Calculated properties

CrMoC2 in P4/mmm; DFT (PBE); D(E) averaged from about 0.2 eV below to about 0.2 eV above EF 0.416 states/eV per atom; mean Fermi velocity ⟨vF⟩ 4.227 10⁵ m/s; spin polarization P close to the Fermi level -3.29 %; maximum site-projected spin moment 2.197 Bohr magnetons
IrCu in P-6m2, -2.25% uniaxial strain along [1-100], other dimensions held; DFT (PBEsol); D(E) averaged from about 0.2 eV below to about 0.2 eV above EF 1.134 states/eV per atom; mean Fermi velocity ⟨vF⟩ 3.154 10⁵ m/s; strain energy per atom 10.30 meV/atom; axial stress under uniaxial loading (tensile positive) -11.59 GPa
ZrMoRu2N2 in P4mm, at 2 GPa; DFT-LDA; D(E) averaged from about 0.2 eV below to about 0.2 eV above EF 0.769 states/eV per atom
SnZrSSe3 in Pm; PBE+D3(BJ) (remark: doubtful); D(E) averaged from about 0.2 eV below to about 0.2 eV above EF 0.179 states/eV per atom
W6NiZn in Pm-3, on the lattice of Ta6NiZn; DFT (PBEsol); D(E) averaged from about 0.2 eV below to about 0.2 eV above EF 0.873 states/eV per atom
IrAgCd4Al2 in R3m, at 5 GPa; DFT (PBEsol); D(E) averaged from about 0.2 eV below to about 0.2 eV above EF 0.361 states/eV per atom
ZrCl3 in P6_3/mcm, +1.6% biaxial strain in the (0001) plane, other dimensions held; r2SCAN+D3(BJ) (remark: doubtful: the k-points may have missed a band edge, or a crossing of bands); D(E) averaged from about 0.2 eV below to about 0.2 eV above EF 0.059 states/eV per atom
WCrSi4 in Cmmm, -1.6% biaxial strain in the (001) plane; r2SCAN meta-GGA; D(E) averaged from about 0.2 eV below to about 0.2 eV above EF 0.074 states/eV per atom
ordered W0.25Mo0.75N in P-6m2, -4.5% uniaxial strain along [0001], other dimensions held; DFT (PBE); D(E) averaged from about 0.2 eV below to about 0.2 eV above EF 0.357 states/eV per atom
TiFe3Co2 in Cmmm, -2% biaxial strain in the (010) plane; DFT (PBE) (remark: doubtful); D(E) averaged from about 0.2 eV below to about 0.2 eV above EF 0.762 states/eV per atom; spin polarization P close to the Fermi level -44.55 %; maximum site-projected spin moment 2.407 Bohr magnetons; strain energy per atom 10.46 meV/atom; mean in-plane stress (negative in compression) -6.964 GPa
MoVS4 in P-6m2; LDA (VWN); D(E) averaged from about 0.2 eV below to about 0.2 eV above EF 0.513 states/eV per atom; maximum site-projected spin moment 0.000 Bohr magnetons
TaHfN2 in P4/mmm; WC (remark: doubtful); D(E) averaged from about 0.2 eV below to about 0.2 eV above EF 0.357 states/eV per atom